formula, symmetry, case, theory, remark, log10 of the vacancy concentration per host atom required to trap 50% of the P at 100 °C, log10 of the vacancy concentration per host atom required to trap 50% of the P at 400 °C, log10 of the vacancy concentration per host atom required to trap 50% of the P at 800 °C
cubic Os-Al compound OsAl, Pm-3m, phosphorus trapped by the aluminum vacancy, RPBE on rescaled r²SCAN geometries, "not checked against measurements; the lone vacancy reconstructs, with one Os atom moved from its own site to a site of Al", -80.3, -44.4, -27.8
hexagonal TaN (tantalum nitride), P-6m2, phosphorus trapped by the nitrogen vacancy, r²SCAN+rVV10 on rescaled r²SCAN geometries, "not checked against measurements; the small cell strains the interstitial, raising its energy", -124.3, -68.6, -42.9
cubic TiN (titanium nitride), Fm-3m, phosphorus trapped by the titanium vacancy, PBEsol on rescaled r²SCAN geometries, "not checked against measurements; the small cell strains the interstitial, raising its energy", -84.4, -46.9, -29.6